At the DFT-r2SCAN level, LiO8 (R-3m, rhombohedral) shows a formation energy of -0.31 eV/atom.
At the r2SCAN+rVV10 level, silver copper sulfide (AgCuS) (Cmcm, orthorhombic) shows a bulk modulus of 54 GPa.